{"formula": "α-cristobalite SiO2(101) with single silanols (one OH per surface Si) at 4.9 per nm²", "case": "reaction O-Ni(C5H5)* + H2S → O-Ni(SH)* + CpH (co-reactant's ligand exchange; following O-H* + NiCp2 → O-Ni(C5H5)* + CpH; the grafted Ni is bonded to one O of the surface), in-plane supercell area 1.63 nm²", "xc": "r2SCAN+rVV10", "R(H-C) in the transition-state geometry, new bond [angstrom]": 1.66, "R(Ni-S) in the transition-state geometry, new bond [angstrom]": 2.18, "R(S-H) in the transition-state geometry, bond broken [angstrom]": 2.70, "length of the shortest of 5 scissile Ni–C bonds in the TS geometry [angstrom]": 2.03, "TS bond length r(Ni–C), longest of 5 bonds broken in the reaction [angstrom]": 2.20, "νi(TS), lower bound [cm-1]": 678}